Simulation summary

ωB97M-V/SMD//B3LYP-D4 with no outer waters run on [Zn(C6H12NO4)(H2O)2]⁺(aq), distorted octahedral, singlet, ligand bound by 2 alcohol OH, 1 amine N and 1 carboxyl O, protonated at coordinated alcohol O ×2; ligand, in any protonation state: bicinate finished: IAO-derived charge on the zinc atom = 1.55 e, intrinsic atomic orbital charge on the bicinate ligand = -0.69 e, mean IAO charge of the aqua ligands = 0.07 e, most positive IAO partial charge among the hydrogen atoms = 0.438 e